Calculated properties

Within r2SCAN meta-GGA, CaAg3Ga2 (space group P6/mmm) is found to have an imaginary part of the interband dielectric function at 3 eV of 4.9 and an imaginary part of the interband dielectric function at 5 eV of 4.9. Within r2SCAN+rVV10, PbEu2S3 (space group P-3m1) is found to have an imaginary part of the interband dielectric function at 0.5 eV of 7.4, an imaginary part of the interband dielectric function at 0.75 eV of 5.4, an imaginary part of the interband dielectric function at 1 eV of 4.1, an imaginary part of the interband dielectric function at 1.25 eV of 4.4, an imaginary part of the interband dielectric function at 1.5 eV of 4.6 and an imaginary part of the interband dielectric function at 2 eV of 3.0. monoclinic Ga₄Ir₂Sc₃ (space group C2/m, No. 12) was studied in r2SCAN meta-GGA, where its imaginary part of the interband dielectric function at 3 eV equals 14 and its imaginary part of the interband dielectric function at 5 eV equals 11. orthorhombic Al₂GaSrZn (space group Imm2, No. 44) was studied in r2SCAN meta-GGA, where its imaginary part of the interband dielectric function at 0.5 eV equals 20, its imaginary part of the interband dielectric function at 0.75 eV equals 34, its imaginary part of the interband dielectric function at 1 eV equals 24, its imaginary part of the interband dielectric function at 1.25 eV equals 19, its imaginary part of the interband dielectric function at 1.5 eV equals 21 and its imaginary part of the interband dielectric function at 2 eV equals 27. Within r2SCAN meta-GGA, Sc2Zn3In3 (space group P-6m2) is found to have an imaginary part of the interband dielectric function at 0.5 eV of 63, an imaginary part of the interband dielectric function at 0.75 eV of 43, an imaginary part of the interband dielectric function at 1 eV of 31, an imaginary part of the interband dielectric function at 1.25 eV of 34, an imaginary part of the interband dielectric function at 1.5 eV of 33 and an imaginary part of the interband dielectric function at 2 eV of 22. rhombohedral CuHf₂Zn₁₆ (space group R3m, No. 160) was studied in r2SCAN meta-GGA, where its imaginary part of the interband dielectric function at 3 eV equals 24 and its imaginary part of the interband dielectric function at 5 eV equals 7.4. monoclinic Mo₂Nb₆Ti (space group C2/m, No. 12) was studied in r2SCAN meta-GGA, where its imaginary part of the interband dielectric function at 0.5 eV equals 123, its imaginary part of the interband dielectric function at 0.75 eV equals 64, its imaginary part of the interband dielectric function at 1 eV equals 44, its imaginary part of the interband dielectric function at 1.25 eV equals 32, its imaginary part of the interband dielectric function at 1.5 eV equals 26 and its imaginary part of the interband dielectric function at 2 eV equals 24. orthorhombic CuIr₆Ti₅ (space group Immm, No. 71) was studied in r2SCAN meta-GGA, where its imaginary part of the interband dielectric function at 3 eV equals 28 and its imaginary part of the interband dielectric function at 5 eV equals 14. La2Rh2H5 (space group Imma) was studied in r2SCAN meta-GGA, where its imaginary part of the interband dielectric function at 3 eV equals 7.4 and its imaginary part of the interband dielectric function at 5 eV equals 6.0. Within r2SCAN meta-GGA, cubic Cu₂NiTi (space group F4̄3m, No. 216) is found to have an imaginary part of the interband dielectric function at 3 eV of 17 and an imaginary part of the interband dielectric function at 5 eV of 7.6. Within r2SCAN meta-GGA, tetragonal CoCuZr₂ (space group P4/mmm, No. 123) is found to have an imaginary part of the interband dielectric function at 3 eV of 15 and an imaginary part of the interband dielectric function at 5 eV of 10. Within r2SCAN meta-GGA, monoclinic Mg₂Pd₈Ti (space group C2/m, No. 12) is found to have an imaginary part of the interband dielectric function at 3 eV of 13 and an imaginary part of the interband dielectric function at 5 eV of 5.3.